DFT results

## α-AlF3(01-12) carrying one AlF3 adspecies, added Al atom (originally bonded to 5 F) carrying 1 H (the surface has 1 F fewer), surface unit cell of 1.92 nm²
r²SCAN+rVV10 results
Bader charge of the Al atom: 2.54 e
outward displacement Δz of the aluminum atom: 0.06 Å
smallest bond length linking the aluminum atom to the surface: 1.85 Å
number of unbroken bonds between the Al atom and the surface: 4

## clean α-Al2O3(0001) surface, top Al atom (originally bonded to 3 O) carrying 3 HCOO (the surface has 3 H on its O atoms), surface unit cell of 1.37 nm²
r²SCAN+rVV10 results
Bader charge of the Al atom: 2.61 e
total Bader charge of the ligands: -2.65 e
outward displacement Δz of the aluminum atom: 1.14 Å
smallest bond length linking the aluminum atom to the surface: 1.87 Å
number of unbroken bonds between the Al atom and the surface: 3